Simulation summary

| crystal | space group | system | theory | remark | result |
|---|---|---|---|---|---|
| Na3Cu2AuC6 | C2/m | - | B3LYP | - | calculated band gap 2.7 eV |
| TaGa2Al3 | P-4m2 | lattice parameters set to HfGa2Al3 values | r2SCAN | - | lowest optical phonon at the zone centre (negative if imaginary) 98.30 cm⁻¹ |
| K5AuO2Te | P4/mmm | - | PBEsol | - | elastic Debye temperature 198.7 K |
| delafossite LaCuO2 | R-3m | - | r2SCAN | - | lowest optical phonon at the zone centre (negative if imaginary) 114.8 cm⁻¹; mean electronic relative permittivity 4.570; long-wavelength refractive index (mean over directions) 2.138; birefringence (extraordinary less ordinary index) -0.138 |
| W5Ru3 | P-4m2 | - | r2SCAN+SOC | doubtful | density of states within about 0.2 eV of the Fermi level 0.878 states/eV per atom |
| C2HgN2 | I-42d | at 0.5 GPa | LDA | - | calculated smallest direct gap 4.118 eV |
| SnPbCdO2Cl2 | Cm | - | HSE06 | - | calculated band gap 2.9 eV |
| Ba2AlTaO6 (barium aluminum tantalate) | P4/mmm | - | PBEsol | without LO-TO splitting | highest zone-center phonon 707 cm⁻¹ |